First-principles data

TiCrC2 in #166, +3% uniaxial strain along [11-20]
functional: MACE-MPA-0 (machine-learned potential)
energy relative to the unstrained cell: 8.619 meV/atom
uniaxial stress, positive in tension: 10.24 GPa

Ru2GeSi in P21, +1.5% biaxial strain in the (001) plane
functional: PBEsol
remark: without LO-TO splitting
highest zone-center phonon frequency: 420 cm-1